Calculated properties

Q: What does r2SCAN meta-GGA give for LiRhZrO4 [Imma]?
A: The mean electron effective mass is 0.89 m_e.

Task: estimate the r²SCAN+rVV10 result for CsIn2NpBr6 [R3].
Answer: volume 38.7 Å³/atom

Q: What does r2SCAN meta-GGA give for LiIrAl2 [Fm-3m]?
A: The states at the Fermi level is 0.37 per eV per atom.

Task: estimate the r2SCAN meta-GGA result for BaIrAl2 [R-3m].
Answer: absorption of a small sphere in water (400 to 700 nm) 27 μm²/μm³ and absorption of a small sphere in water (700 to 1350 nm) 5.4 μm²/μm³

Task: estimate the r²SCAN+rVV10 result for Ba2MnAlTe5 [Cmc2_1].
Answer: states at Fermi level with spin-orbit coupling 0.24 per eV per atom

Q: What does r2SCAN meta-GGA give for Y5ON4 [Immm]?
A: The reflectance (450 nm) is 19 %, the reflectance (550 nm) is 9 %, the reflectance (633 nm) is 2 % and the reflectance (650 nm) is 2 %.

Q: What does GW (G0W0@r²SCAN) give for Ni-diopside (CaNiSi2O6)?
A: The calculated band gap with spin-orbit coupling is 6.18 eV, the quasiparticle weight at valence top is 0.71 and the quasiparticle weight at conduction bottom is 0.85.

Q: What does r2SCAN meta-GGA give for Ca4Pt3Ag [R-3m]?
A: The volume is 21.7 Å³/atom.

Q: What does r²SCAN + SOC give for Ag2AuInBr6 [R3]?
A: The valence spin splitting is 0.00 meV and the conduction spin splitting is 0.00 meV.

Q: What does r2SCAN meta-GGA give for Mg2PdZn2 [C2/c]?
A: The resistivity times mean free path along worst axis is 15.1 ×10⁻¹⁶ Ω m².

Task: estimate the r2SCAN meta-GGA result for La4Pa3ZrN8 [R-3m].
Answer: nearest neighbours (Zr–N) 2.33 Å, nearest neighbours (Pa–N) 2.36 Å and nearest neighbours (La–N) 2.71 Å

Q: What does r²SCAN+rVV10 shifted to the HSE06 gap give for C4H7N9 [P2_1/c]?
A: The refractive index at 589 nm (at 18° from c) is 1.49, the refractive index at 589 nm (along b) is 1.87 and the refractive index at 589 nm (at 19° from a) is 1.87.

Q: What does r²SCAN+U give for PuO(CO3) [P6_3/mmc]?
A: The mean Bader basin volume (Pu) is 16.3 Å³, the mean Bader basin volume (C) is 3.3 Å³ and the mean Bader basin volume (O) is 16.4 Å³.

Task: estimate the r2SCAN meta-GGA result for SrMn3Al9 [C2/m].
Answer: volume 16.6 Å³/atom

Q: What does r2SCAN meta-GGA give for Ba4MgAu3 [Pmm2]?
A: The states at the Fermi level per eV per atom of its element (Ba 5d) is 0.93 and the states at the Fermi level per eV per atom of its element (Au 5d) is 0.037.

Task: estimate the r²SCAN+rVV10 result for La3Se2S [I4/mmm].
Answer: plasma frequency 5.01 eV, rms Fermi velocity 6.50 ×10⁵ m/s, resistivity times mean free path 14.0 ×10⁻¹⁶ Ω m², lowest plasma frequency 4.71 eV, highest plasma frequency 5.15 eV and resistivity times mean free path along best axis 13.0 ×10⁻¹⁶ Ω m²